Computed values

Si interstitial near the SiO2/Si3N4 interface (2.3 Å into the amorphous Si3N4 from interface 1, bonded to 2 N at charge +2, bonded to 1 N + 3 Si at charge -2) was studied in HSE06 (remark: one site in one model; its rebonding leaves an atom further out short of a bond; this method missed its lab check; includes rebonding), where its vertical CTL (+1 → 0) referenced to the VBM of a-Si3N4 equals 2.34 eV, its vertical CTL (0 → +1) referenced to the VBM of a-Si3N4 equals 0.16 eV, its Franck-Condon shift in the final state of the 0 → +1 charge transition equals 2.37 eV and its ΔQ = (Σ mi ΔR_i²)^½ between charge states +1 and 0 equals 26.4 amu^½ Å.